First-principles data

Crystal	Space group	System	Method	Remark	Result
orthorhombic SnPbGe$_{2}$	Pmm2	-	PW91	-	average DOS within approximately ±0.4 eV of the Fermi level 0.211 states/eV per atom
Nb	Im-3m	(311) surface, 4.5 Å film	DFT (PBEsol)	-	mean nearest-neighbour (NN) spacing 2.616 Å; slab thickness between the outermost nuclei 3.429 Å; shortest nearest-neighbor distance 2.593 Å
tetragonal HfSi$_{4}$C$_{5}$(100) slab	I$\bar{4}$	7.1 Å film	MS2	-	CBM depth below vacuum 4.98 eV
rhombohedral Sn$_{4}$C$_{3}$Ge	R3m	Sn$_\text{Ge}^{0}$ defect, 32-atom cell, from the pure elements	DFT (PBE)	-	formation energy 0.80 eV
tetragonal La$_{2}$MnFeSn$_{2}$	P$\bar{4}$m2	-	DFT (PBE)	-	average DOS within approximately ±0.4 eV of the Fermi level 1.154 states/eV per atom; spin polarisation near the Fermi level -43.32 %; maximum atom-resolved spin moment 3.524 μ_B
tetragonal LaOH	P4/nmm	N$_\text{O}$ defect, 1 in 8	DFT (PBE)	-	lattice constant a 8.136 Å; unit-cell parameter c 5.705 Å; average of the 4 shortest interatomic distances from the doping site 2.468 Å; per-atom volume change ΔV/V$_{0}$ 0.663 %
ScCdInO4	R3m	(11-20) surface, 8.5 Å film	DFT-LDA	-	mean nearest-neighbour (NN) spacing 2.056 Å; slab thickness between the outermost nuclei 7.237 Å; shortest nearest-neighbor distance 1.923 Å
B13C2	R-3m	neutral C-on-B antisite (next to 5 B and 1 C), 30-atom cell	rSCAN	doubtful: the average over energy may be far from the value at the Fermi level itself, and can even change the other way	average DOS within approximately ±0.4 eV of the Fermi level 0.137 states/eV per atom
tetragonal GeSe$_{2}$(110) slab	I$\bar{4}$2d	12.8 Å film	DFT (PBE)	-	valence band maximum below the vacuum level 6.12 eV
rhombohedral GeSb$_{2}$S$_{4}$	R3m	Ge$_\text{Sb}^{0}$ defect (site 2 of 2), 28-atom cell, from the pure elements	PET-OMAD-S (machine-learned potential)	doubtful: it includes the strain energy of another functional's geometry	formation energy -0.17 eV
tetragonal SrRu$_{2}$As$_{2}$(100) slab	I4/mmm	6.3 Å film	DFT-LDA	doubtful: it includes the strain energy of another functional's geometry	surface energy γ 1.68 J m-2
cubic Sr$_{4}$Bi$_{3}$	I$\bar{4}$3d	Vac$_\text{Sr}^{0}$ defect, 28-atom cell, Sr-rich	PET-OMat-S (machine-learned potential)	-	formation energy 2.92 eV